Computed values

HSE06 predicts that a complex of substitutional Ge on the Al site and substitutional O on the N site in wurtzite AlN in P6_3mc (charge +1, spin 1/2, about Cs symmetry, nucleus: Al with 4 N at 1.87 to 1.90 Å, 6.31 Å from the atom with the most spin, mean of 2 alike) (remark: this charge is never the stable one) has a ²⁷Al CQ of 2.05 MHz, a quadrupolar asymmetry parameter ηQ of 0.10 and a Voronoi spin population of the atom of 0.002 electrons. HSE06 predicts that a complex of substitutional C on the O site and substitutional Ge on the Al site in sapphire (Al2O3) (charge +1, spin 1, about C1 symmetry, nucleus: Al with 5 O at 1.82 to 2.04 Å and 1 C at 2.11 Å, 2.11 Å from the atom with the most spin) has a ²⁷Al CQ of -4.06 MHz, a quadrupolar asymmetry parameter ηQ of 0.88, a Voronoi spin population of the atom of 0.039 electrons, a s-orbital spin population in the atom's PAW sphere of 0.004 electrons, a Np↑ − Np↓ in the atom's PAW sphere of 0.012 electrons and a d-projected spin magnetization within the atom's PAW sphere of 0.009 electrons.